DFT results

## beta-Ga2O3, Sb_Ga center, 6-fold O-coordinated Ga site, mean distance 2.00 Å, total magnetic moment 0 μB for q = +2 and 1 μB for q = +1
DFT-HSE06 results
remark: one charge is never the lowest (negative U); from an extrapolated curve; such values missed their lab check
lattice relaxation energy in charge state +1, starting from the relaxed structure of charge state +2: 0.95 eV
Huang–Rhys factor on the q = +1 potential energy surface, starting from the q = +2 structure: 19

## the first intermediate in the aqueous cleavage of the B-O bond of BF2-OSi(OH)3 (a cluster model of borosilicate glass) by HF with H3PO4, 3 further explicit waters, etchant at 1 mol/L, its parts already together, associative path; at this point: adduct
ωB97M-V/SMD//B3LYP-D4 results
Wiberg bond order between the central B and the leaving O: 0.73
intrinsic atomic orbital partial charge on the central boron atom: 1.06 e
intrinsic atomic orbital (IAO) charge of the departing oxygen: -0.90 e

## shorted MFM capacitor with a Pca21 Hf0.5Zr0.5O2(001) ferroelectric layer and LaNiO3(001) electrodes (NiO2 termination), 8 cation planes thick, ordered alloy, cubic perovskite LaNiO3 strained to fit the film, abrupt single-domain model, polarization counted from cubic fluorite
RPBE on r2SCAN+rVV10 geometries results
remark: the same calculation in HSE06 missed its lab check; the electrode is strained by up to 6.2%; an electrode reconstructed; a band edge is near the Fermi level in r2SCAN+rVV10, so carriers may spill into the film
electron SBH at the interface on the tail side of the polarization vector: 4.02 eV
Φn (P pointing toward the interface): 3.97 eV
depth of the valence-band maximum below the electrode Fermi level (P away from the interface): 0.14 eV
Φp (P pointing toward the interface): 0.19 eV

## In on As's site near the interface of HfO2 on In-terminated InAs(001), 8.2 Å into the InAs from interface 1, the upper cation-terminated (001) face of InAs against HfO2, at a site bonded to 4 In
DFT-HSE06 results
remark: one site in one model; one charge is only metastable; this method missed its lab check
vertical charge transition level above the InAs VBM (charge 0 → -1): 0.92 eV
E_relax after vertical transition (0 → -1): 0.34 eV
vertical charge transition level above the InAs VBM (charge -1 → 0): 0.33 eV
E_relax after vertical transition (-1 → 0): 0.26 eV
total mass-weighted displacement, 0/-1: 5.0 amu^½ Å

## gas-phase oxidative addition TaHCp2 + CH4 → TaH2(CH3)Cp2
transition-state theory with Eckart tunneling on ωB97M-V//ωB97X-D3(BJ) results
remark: this method missed its lab check on rates; needs a change of spin, so may be far slower; may be far slower at low pressure; strong spin-orbit coupling is left out
log10 of the fraction of collisions leading to reaction at 100 °C (singlet path, high-pressure limit): -9.8
log10 of the fraction of collisions leading to reaction at 200 °C (singlet path, high-pressure limit): -8.8
log10 of the fraction of collisions leading to reaction at 300 °C (singlet path, high-pressure limit): -8.1
log10 of the fraction of collisions leading to reaction at 400 °C (singlet path, high-pressure limit): -7.6

## zinc blende Al0.67Sc0.33N co-doped with 8.33% Zn and 8.33% Hf on the cation sites, zero stress, one Al24Sc16Hf4Zn4N48 special quasirandom structure (SQS)
r2SCAN+rVV10 results
remark: not checked against measurements
a lattice parameter: 4.596 angstrom

## non-crystalline In–Ga–Zn oxide with [In]:[Ga]:[Zn] = 4:2:3, O atom (neighbours Ga at 1.88 Å (which has 5 O), In at 2.08 Å (6 O), In at 2.22 Å (6 O)), defect-free quenched configuration #5, spectral broadening 1 eV, measured ZnO peak used as the energy calibration standard
LAK with a full core hole on r2SCAN geometries results
remark: such values missed their lab check; a learned potential made the glass
O K-edge onset energy (σ = 0.25 Mb): 531.55 eV
O K-edge XAS centroid (528–548 eV): 538.33 eV
X-ray absorption peak energy Ep (O K edge, 1st of 3 peaks): 533.4 eV
O K-edge XAS peak position (peak 2 of 3): 538.7 eV
position of the 3rd of 3 oxygen K-edge X-ray absorption peaks: 542.8 eV

## reaction Si2H6* → 2 SiH3* on Si-terminated tetragonal MoSi2(112) precovered with 1.8 C6H6 per nm², surface cell area 1.65 nm²
RPBE//rev-vdW-DF2 results
remark: not checked against measurements; an adsorbed state may be short-lived
reaction energy E_rxn, non-interacting separate adsorbates: -0.75 eV

## amorphous In-Ga-Zn oxide (In:Ga:Zn = 2:1:1), Ga atom (bonded to 4 O; to 5 O without the defect; 2.88 Å from the defect) at interstitial H (charge +1; as a hydroxyl; nearest metals Zn at 2.5 Å, In at 2.6 Å, Zn at 2.7 Å, Ga at 2.9 Å and Zn at 2.9 Å)
LAK on r2SCAN geometries results
remark: such values missed their lab check; a learned potential made the glass; includes a lasting rearrangement of the glass
quadrupole interaction constant C_Q of the ⁷¹Ga nucleus: -30.2 MHz

## non-crystalline In–Ga–Zn oxide with [In]:[Ga]:[Zn] = 2:3:1, Ga atom (neighbours O at 1.84, 1.90 and 1.91 Å; H at 1.53 Å; nearest metal Ga at 2.87 Å; 1.53 Å from the defect) at an O vacancy with one H 3.9 Å away (charge -1; as H on metal; the missing O was bonded to 1 In, 2 Ga and 1 Zn; the metals nearest to the vacant site are Zn at 1.5 Å, Ga at 1.8 Å, Ga at 2.1 Å, Zn at 2.6 Å and In at 3.6 Å)
DFT-r2SCAN results
remark: such values missed their lab check; a learned potential made the glass; metals trap two of the electrons, and in HSE06 such forms are almost never as stable as charge +1
quadrupole interaction constant C_Q of the ⁷¹Ga nucleus: -37.6 MHz
quadrupole asymmetry parameter η: 0.80

## monoclinic CoGe (C2/m, No. 12)
PBEsol + Boltzmann transport results
remark: the same calculation in r2SCAN missed its lab check
phonon-limited electrical resistivity along the a axis at 673 K, ρxx: 117 μΩ cm
intrinsic (phonon) resistivity ρyy along b at 673 K: 15.9 μΩ cm
electron–phonon-limited resistivity ρzz(673 K): 99.6 μΩ cm
phonon-limited ρxz at T = 673 K: 3.00 μΩ cm
orientationally averaged phonon-limited resistivity at 673 K: 36.8 μΩ cm

## a shorted capacitor of polar (Pca21) Hf0.5Zr0.5O2 (001) between W(110) electrodes, 8 cation planes thick, ordered alloy, bcc W strained to fit the film, abrupt single-domain model, polarization counted from cubic fluorite, with Zr in place of all the outermost cations at its top interface, polarized toward the top interface, at the interface that the polarization points away from
r2SCAN+rVV10 results
remark: not checked against measurements
Hf(film)–W(electrode) contacts per unit interface area: 15.1 per nm²
shortest Hf(film)–W(electrode) distance: 2.95 angstrom
average Hf(film)–W(electrode) bond length: 3.52 angstrom